AM05 gives Co1 Cu1 Mn3 Zr1 (#160) (remark: doubtful: it includes the strain energy of another functional's geometry) a ΔH$_{f}$ of -0.03 eV per atom. DFT (LDA) predicts that V3N2 (R-3c) has a ΔH$_{f}$ of -1.37 eV per atom. hybrid DFT (HSE06) predicts that HgPb2Cl4 (C2/m) has a ΔH$_{f}$ of -1.01 eV per atom. DFT (r2SCAN) predicts that Au3 Ni1 (#123) has a ΔH$_{f}$ of 0.06 eV per atom. r²SCAN+SOC gives W7Ge (Pm-3) a ΔH$_{f}$ of 0.18 eV per atom. DFT (r2SCAN) gives Cd1 S1 Se2 Te1 Zn3 (#38) a ΔH$_{f}$ of -0.70 eV per atom. r²SCAN+SOC predicts that In1 P1 S2 Se2 (#1) has a ΔH$_{f}$ of -0.44 eV per atom. DFT (r2SCAN) gives Hg1 Se1 Te1 Zn1 (#156) a ΔH$_{f}$ of -0.41 eV per atom. DFT (PBEsol) gives CaZn2In (Fm-3m) a ΔH$_{f}$ of -0.24 eV per atom. DFT (LDA) gives Hf1 N2 Zn1 (#141) (remark: doubtful: it includes the strain energy of another functional's geometry) a ΔH$_{f}$ of -1.19 eV per atom. DFT (PBEsol) gives Lu2 O1 Y2 (#123) a ΔH$_{f}$ of -1.14 eV per atom. AM05 gives TiAl2Si (Cmcm) a ΔH$_{f}$ of -0.33 eV per atom. PBEsol+D3(BJ) predicts that Ba2Zn3Sn (Pmm2) has a ΔH$_{f}$ of -0.31 eV per atom. PET-OMat-S (machine-learned potential) gives RuCoNiAl3 (P3m1) a ΔH$_{f}$ of -0.65 eV per atom. vdW-DF-cx gives Pb2 Se4 Te1 Zn3 (#160) (remark: doubtful: it includes the strain energy of another functional's geometry) a ΔH$_{f}$ of -0.42 eV per atom. AM05 gives Ga1 In1 S2 Te1 (#9) a ΔH$_{f}$ of -0.52 eV per atom. PBEsol+D3(BJ) gives ZnSiN$_{2}$ (zinc silicon nitride) (#160) (remark: doubtful: it includes the strain energy of another functional's geometry) a ΔH$_{f}$ of -0.64 eV per atom. r²SCAN+rVV10 predicts that Ag3 Au1 In2 (#6) has a ΔH$_{f}$ of -0.07 eV per atom. WC gives Ga1 Sr1 Zn3 (#107) (remark: doubtful: it includes the strain energy of another functional's geometry) a ΔH$_{f}$ of -0.29 eV per atom. PET-OMat-S (machine-learned potential) gives Rh1 Ti4 Zr1 (#123) a ΔH$_{f}$ of -0.27 eV per atom. DFT (PBEsol) predicts that N2 Ti1 V2 Zr1 (#6) has a ΔH$_{f}$ of -1.18 eV per atom. vdW-DF predicts that Ca2 La1 Ni1 Sr1 (#123) has a ΔH$_{f}$ of -0.11 eV per atom. r²SCAN+SOC gives Mo1 N1 Nb1 (#129) a ΔH$_{f}$ of -0.90 eV per atom. DFT (PBEsol) predicts that Fe1 La2 O6 Zn1 (#148) has a ΔH$_{f}$ of -2.49 eV per atom.